Calculated properties

We ran PET-MAD corrected by r²SCAN, by classical dynamics on lutetium aluminum garnet (Lu3Al5O12) (element: O, temperature: 1300, vacancies: 2) and found that its log₁₀ Dtr of O (or upper bound) at 1300 K for a vacancy fraction of 2% on its sublattice (classical MD, DFT-corrected potential) is -7.38 cm²/s, its log σ_ion (or upper bound) for O from DFT-corrected MLIP MD at T = 1300 K and 2% O-site vacancy concentration is -1.76 S/cm and its activation energy for O diffusion with 2% O vacancies from MD with a DFT-corrected potential is 0.68 eV.